| compound | case | method | length of the new Si-Ge bond in the product [Å] |
|---|---|---|---|
| Cl-terminated Ge(001)-(2×1) | reaction Si2H6(g) + Cl* → SiH3* + SiH3Cl(g) (exchange with a surface group; the two bonds swap partners) at a surface Ge atom, A = 2.56 nm² per surface cell | r²SCAN+rVV10 | 2.39 |